DFT results

With r2SCAN meta-GGA, we obtain for a substitutional nickel impurity at the ruthenium site (NiRu) in modified-fluorite RuO<sub>2</sub> (sublattice concentration 1/16) a substitution energy E<sub>sub</sub> of 1.0 eV. Calculations on a substitutional mercury impurity at the zinc site (HgZn) in ScPt<sub>6</sub>Zn (space group P4/mmm, tetragonal) (sublattice concentration 1/4) with DFT (PBEsol) yield a substitution energy E<sub>sub</sub> of 1.4 eV. Calculations on a substitutional zirconium impurity at the yttrium site (ZrY) (14-fold site) in Y<sub>5</sub>Zn<sub>2</sub>Bi (space group I4/mcm, tetragonal) (sublattice concentration 1/20) with r2SCAN meta-GGA yield a substitution energy E<sub>sub</sub> of 0.8 eV. With PET-OMat-S (machine-learned potential), we obtain for a substitutional ruthenium impurity at the cobalt site (RuCo) (site 1 of 3) in Hf<sub>2</sub>Co<sub>5</sub>B<sub>4</sub> (space group Fmmm, orthorhombic) (sublattice concentration 1/15) a substitution energy E<sub>sub</sub> of 0.7 eV. With AM05, we obtain for a substitutional nickel impurity at the tungsten site (NiW) in SrWO<sub>4</sub> (space group C2/c, monoclinic) (sublattice concentration 1/4) (remark: doubtful: it includes the strain energy of another functional's geometry) a substitution energy E<sub>sub</sub> of 10.7 eV. Calculations on a substitutional gallium impurity at the zinc site (GaZn) in Cu<sub>3</sub>Zn (space group I4/mmm, tetragonal) (sublattice concentration 1/9) with DFT (PBEsol) yield a substitution energy E<sub>sub</sub> of -0.2 eV. With r2SCAN+SOC, we obtain for a substitutional hafnium impurity at the scandium site (HfSc) in ScRuGa<sub>5</sub> (space group P4/mmm, tetragonal) (sublattice concentration 1/4) a substitution energy E<sub>sub</sub> of 0.5 eV. Calculations on a substitutional lithium impurity at the zinc site (LiZn) (site 1 of 3) in MgZnSSe (space group Cm, monoclinic) (sublattice concentration 1/9) with DFT (PBEsol) yield a substitution energy E<sub>sub</sub> of 0.4 eV. With r2SCAN meta-GGA, we obtain for a substitutional cadmium impurity at the silver site (CdAg) (site 1 of 2) in AgCrTiS<sub>4</sub> (space group P2/m, monoclinic) (sublattice concentration 1/4) (remark: doubtful: it includes the strain energy of another functional's geometry) a substitution energy E<sub>sub</sub> of -0.5 eV. With DFT (PBEsol), we obtain for Sb substituting for Sn in Ba2Ga3Sn (space group Pmm2) (1 in 4) a substitution energy E<sub>sub</sub> of -0.3 eV. With DFT (PBEsol), we obtain for a substitutional germanium impurity at the aluminum site (GeAl) (site 2 of 2) in Sc<sub>2</sub>GaAl<sub>2</sub>N<sub>5</sub> (space group R3m, rhombohedral) (sublattice concentration 1/8) a substitution energy E<sub>sub</sub> of 3.7 eV. Calculations on a substitutional copper impurity at the zinc site (CuZn) in Hg<sub>3</sub>Zn<sub>2</sub>Te<sub>5</sub> (space group Cm, monoclinic) (sublattice concentration 1/6) with PET-OMat-S (machine-learned potential) yield a substitution energy E<sub>sub</sub> of 0.8 eV.